First-principles data

## C14 HfAl2 (P63/mmc), Zr substituting for Hf, 1 in 12
r²SCAN results
lattice constant a: 5.226 Å
lattice constant c: 8.659 Å
mean distance from the doped site to its 16 nearest neighbours: 3.116 Å
change in volume per atom: 0.257 %

## Fe2Ni2AuCu (Pm), Zn substituting for Au, 25% Zn
GGA-PBE results
lattice constant a: 4.468 Å
lattice constant b: 2.614 Å
lattice constant c: 6.412 Å
mean distance from the doped site to its 12 nearest neighbours: 2.618 Å
change in volume per atom: -1.868 %

## Sc2InAl2N5 (R3m)
GGA-PBEsol results
lattice constant a: 3.078 Å
lattice constant c: 37.70 Å

## In2Ga2P3As (R3m), Ge substituting for P (site 1 of 3), 16.7% Ge
GGA-PBE results
lattice constant a: 4.096 Å
lattice constant c: 40.96 Å
mean distance from the doped site to its 4 nearest neighbours: 2.571 Å
change in volume per atom: 1.732 %

## trigonal AlGa4InSb6 (P3m1)
GGA-PBEsol results
lattice constant a: 4.379 Å
lattice constant c: 21.50 Å

## rhombohedral ZnMgO2 (R-3m), chlorine atom occupying an oxygen lattice site, on 1 of 14 sublattice sites
GGA-PBEsol results
lattice constant a: 3.078 Å
lattice constant c: 14.96 Å
mean distance from the doped site to its 6 nearest neighbours: 2.420 Å
change in volume per atom: 7.367 %

## rhombohedral tungsten disulfide, antimony atom occupying a sulfur lattice site (site 1 of 2), 7.14% Sb doping
PBE+D3(BJ) results
lattice constant a: 3.184 Å
lattice constant c: 18.13 Å
mean distance from the doped site to its 3 nearest neighbours: 2.730 Å
change in volume per atom: 1.714 %

## rhombohedral InAuTe2 (R3m)
GGA-PBEsol results
lattice constant a: 4.545 Å
lattice constant c: 21.93 Å

## monoclinic AlAg (P2/m), zinc atom occupying a silver lattice site (next to 10 Ag and 2 Al), on 1 of 16 sublattice sites
GGA-PBE results
lattice constant a: 5.092 Å
lattice constant b: 2.913 Å
lattice constant c: 9.281 Å
mean distance from the doped site to its 12 nearest neighbours: 2.883 Å
change in volume per atom: -0.581 %

## rhombohedral LuAP (LuAlO3) (R32), phosphorus atom occupying an oxygen lattice site (next to 2 Al and 2 Lu), 4.17% P doping
LDA results
lattice constant a: 5.185 Å
lattice constant c: 14.37 Å
mean distance from the doped site to its 4 nearest neighbours: 2.355 Å
change in volume per atom: 4.936 %

## Al8Se5S3 (P3m1), Cd substituting for Al (site 5 of 8), 1 in 24
r²SCAN+D3(BJ) results
lattice constant a: 3.695 Å
lattice constant c: 32.24 Å
mean distance from the doped site to its 4 nearest neighbours: 2.612 Å
change in volume per atom: 0.533 %

## orthorhombic NiFe2 (Immm)
GGA-PBEsol results
lattice constant a: 2.512 Å
lattice constant b: 3.377 Å
lattice constant c: 7.819 Å

## monoclinic MnNb4C2S4 (P2/m), bromine atom occupying a sulfur lattice site (4-fold site), 12.5% Br doping
GGA-PBEsol results
lattice constant a: 5.721 Å
lattice constant b: 3.291 Å
lattice constant c: 8.897 Å
mean distance from the doped site to its 4 nearest neighbours: 2.716 Å
change in volume per atom: 6.856 %

## trigonal Mo3Nb3C5N (P31m)
r²SCAN results
lattice constant a: 5.208 Å
lattice constant c: 5.686 Å

## Si4H, 2D slab
GGA-PBE results
lattice constant a: 3.866 Å
height between the outermost atoms: 13.20 Å

## trigonal Al6PAs4Sb (P3m1)
GGA-PBE results
lattice constant a: 4.083 Å
lattice constant c: 20.04 Å

## zinc-blende aluminum arsenide (F-43m)
GGA-PBE results
lattice constant a: 5.734 Å
density: 3.591 g/cm³
mean distance to the nearest neighbour: 2.483 Å
shortest distance between two atoms: 2.483 Å
experimental value: a = 5.661 Å (zincblende, 298 K), density = 3.76 g/cm³ (cubic, 300 K)

## scheelite-type lead molybdate
r²SCAN results
lattice constant a: 5.455 Å
lattice constant c: 12.07 Å
density: 6.792 g/cm³
mean distance to the nearest neighbour: 1.916 Å
shortest distance between two atoms: 1.776 Å
experimental value: a = 5.436 Å (tetragonal), density = 6.95 g/cm³ (X-ray density)

## trigonal W4S5Te3 (P3m1), niobium atom occupying a tungsten lattice site (site 4 of 4), on 1 of 12 sublattice sites
PBE+D3(BJ) results
lattice constant a: 3.276 Å
lattice constant c: 25.32 Å
mean distance from the doped site to its 6 nearest neighbours: 2.465 Å
change in volume per atom: -0.159 %

## trigonal SnSi5 (P3m1), boron atom occupying a silicon lattice site (site 3 of 5), on 1 of 20 sublattice sites
GGA-PBEsol results
lattice constant a: 3.894 Å
lattice constant c: 9.728 Å
mean distance from the doped site to its 4 nearest neighbours: 2.102 Å
change in volume per atom: -4.052 %

## triclinic Ge11Si (P1), arsenic atom occupying a germanium lattice site (site 7 of 11), on 1 of 22 sublattice sites
GGA-PBE results
lattice constant a: 4.095 Å
lattice constant b: 7.056 Å
lattice constant c: 10.72 Å
mean distance from the doped site to its 4 nearest neighbours: 2.545 Å
change in volume per atom: 1.314 %

## rhombohedral TiKPBr (R3m)
GGA-PBEsol results
lattice constant a: 3.779 Å
lattice constant c: 22.71 Å
density: 3.510 g/cm³
mean distance to the nearest neighbour: 2.708 Å
shortest distance between two atoms: 2.431 Å

## cubic NiIrMo6 (Pm-3)
GGA-PBE results
lattice constant a: 4.939 Å
density: 11.39 g/cm³
mean distance to the nearest neighbour: 2.524 Å
mean distance from Ir to its 12 nearest neighbours: 2.767 Å

## TiNbSi4 (F222), Zr substituting for Ti, 1 in 6
GGA-PBEsol results
lattice constant a: 4.811 Å
lattice constant b: 8.282 Å
lattice constant c: 8.602 Å
mean distance from the doped site to its 14 nearest neighbours: 2.875 Å
change in volume per atom: 1.325 %

## 6H-SiC (P63mc), Ga substituting for Si (site 1 of 3), 16.7% Ga
GGA-PBE results
lattice constant a: 3.107 Å
lattice constant c: 15.56 Å

## tetragonal TiZrHf2N4 (I4/mmm)
GGA-PBEsol results
lattice constant a: 4.452 Å
lattice constant c: 8.892 Å

## rhombohedral IrCo3Si4 (R3), antimony atom occupying a silicon lattice site (next to 6 Co, 1 Ir and 6 Si), on 1 of 16 sublattice sites
GGA-PBE results
lattice constant a: 6.451 Å
lattice constant c: 7.977 Å
mean distance from the doped site to its 13 nearest neighbours: 2.713 Å
change in volume per atom: 2.456 %

## cubic Zr4H7O (P-43m), niobium atom occupying a zirconium lattice site, on 1 of 8 sublattice sites
GGA-PBE results
lattice constant a: 4.842 Å
mean distance from the doped site to its 8 nearest neighbours: 2.035 Å
change in volume per atom: -1.702 %

## PtAu (R-3m)
r²SCAN results
lattice constant a: 2.829 Å
lattice constant c: 14.14 Å

## NbO2 (C2/m)
GGA-PBE results
lattice constant a: 13.27 Å
lattice constant b: 3.890 Å
lattice constant c: 6.868 Å
density: 5.023 g/cm³
mean distance to the nearest neighbour: 1.939 Å
β of the conventional cell: 111.3 °
experimental value: NbO2 (I41/a): density = 5.9 g/cm³ (single crystal, 293 K)

## tetragonal SnGe7 (I-42m)
GGA-PBE results
lattice constant a: 5.882 Å
lattice constant c: 11.73 Å

## trigonal GaIn3Te2Se2 (P3m1)
PBE+D3(BJ) results
lattice constant a: 4.123 Å
lattice constant c: 16.79 Å